orthorhombic SrThBr₆ (space group Pmma) by r²SCAN+rVV10 shifted to the HSE06 gap → E_onset (direct absorption, α = 1/μm) 4.13 eV, computed absorption onset relative to the band gap 0.33 eV, E_onset (direct absorption, α = 10/μm) 4.31 eV, α_dir(589 nm) 0.00 per μm, limiting efficiency of a 0.5-micrometre-thick solar cell based on the direct absorption spectrum 0.0 %
tetragonal SrMg₃SiN₄ (space group I4₁/a) by r²SCAN shifted to the HSE06 gap → E_onset (direct absorption, α = 1/μm) 4.30 eV, computed absorption onset relative to the band gap 0.54 eV, E_onset (direct absorption, α = 10/μm) 4.55 eV, α_dir(589 nm) 0.00 per μm, limiting efficiency of a 0.5-micrometre-thick solar cell based on the direct absorption spectrum 0.0 %